[BLYP] rhombohedral Cd3Sn3WO12 (R3, #146), neutral cadmium-on-tin antisite, 38-atom host supercell: net spin magnetization integrated over the cell = 1.924 μB, maximum local spin moment = 0.346 μB
[TASK] monoclinic Cs6Fe2O5 (Cm, #8), potassium on the cesium site (18-fold site), 1 of 12 replaced: net spin magnetization integrated over the cell = 0.000 μB, maximum local spin moment = 3.593 μB